| formula | symmetry | system | method | remark | result |
|---|---|---|---|---|---|
| CrFeIr₂ | #47 | - | r²SCAN | - | field gradient Vzz (Ir) 12.8 ×10²¹ V/m²; field gradient's asymmetry (Ir) 0.06; quadrupole coupling size (Ir) 253 MHz; highest NQR line (Ir) 127 MHz |
| Sr6Ir5O15 | R32 | - | r²SCAN | - | net spin moment (with spin-orbit coupling) 0.29 μB per formula unit |
| Mn(OH)Cl | #62 | - | r2SCAN+U+rVV10 | - | rms displacement along one axis at 298 K (Mn) 0.127 Å; rms displacement along one axis at 298 K (O) 0.118 Å; rms displacement along one axis at 298 K (H) 0.200 Å; rms displacement along one axis at 298 K (Cl) 0.122 Å |
| CsHgScBr₆ | #149 | - | r2SCAN+rVV10 | - | quadrupole coupling size (Hg) 7.84 MHz; highest NQR line (Hg) 3.92 MHz |
| Ba₃InN | #2 | - | r2SCAN+rVV10 | - | plasma frequency 0.79 eV; rms Fermi velocity 1.67 ×10⁵ m/s; resistivity times mean free path 144 ×10⁻¹⁶ Ω m²; lowest plasma frequency 0.47 eV; highest plasma frequency 1.15 eV; resistivity times mean free path along best axis 72.2 ×10⁻¹⁶ Ω m² |
| MgPdAuZn | #47 | - | r²SCAN | - | field gradient Vzz (Au) 13.6 ×10²¹ V/m²; field gradient's asymmetry (Au) 0.33; quadrupole coupling size (Au) 180 MHz; highest NQR line (Au) 91.5 MHz |
| ZnInGaO₄ | #160 | Mn at the Ga position | r2SCAN with HSE06 band edges | further charges may be stable | transition level above valence band (+2/+1) 0.46 eV |
| ScCu2Au | Pmmn | - | r²SCAN | - | field gradient Vzz (Au) -12.0 ×10²¹ V/m²; field gradient's asymmetry (Au) 0.90; quadrupole coupling size (Au) 159 MHz; highest NQR line (Au) 89.5 MHz |
| o-HfO₂ | #29 | Mo at the Hf position, in the growth environment that most promotes this defect | r2SCAN with HSE06 band edges | - | formation energy with Fermi level in mid gap 0.83 eV |
| Ca₃Al₂ | #136 | - | r²SCAN | - | plasma frequency 1.15 eV; rms Fermi velocity 1.68 ×10⁵ m/s; resistivity times mean free path 70.5 ×10⁻¹⁶ Ω m²; lowest plasma frequency 1.05 eV; highest plasma frequency 1.33 eV; resistivity times mean free path along best axis 53.5 ×10⁻¹⁶ Ω m² |
| Sb₄O₅Br₂ | #14 | hole carriers | HSE06+SOC | - | highest power factor over relaxation time (300 K) 11 ×10¹⁰ W/(m K² s); highest power factor over relaxation time (600 K) 25 ×10¹⁰ W/(m K² s); highest power factor over relaxation time (900 K) 37 ×10¹⁰ W/(m K² s) |
| Au₂CuAl | #12 | - | r²SCAN | - | field gradient Vzz (Au) -5.27 ×10²¹ V/m²; field gradient's asymmetry (Au) 0.89; quadrupole coupling size (Au) 69.7 MHz; highest NQR line (Au) 39.2 MHz |
| C15 Laves phase TaV₂ | - | - | r2SCAN0 | - | energy of formation -0.2 eV/atom |
| CsS₃ | #2 | hole carriers | HSE06+SOC | - | Seebeck coefficient at 300 K (doping 1e+21 per cm³) 48 μV/K |
| K₂ZrSi₃O₉ | #176 | vanadium at the Zr position | r2SCAN with HSE06 band edges | - | emission width at 300 K (hole capture at charge -1) 0.78 eV |
| MnNi5 | Cmmm | - | r2SCAN+SOC | - | orbital moments (spins along c, Mn) 0.015 μB; orbital moments (spins along b, Mn) 0.014 μB |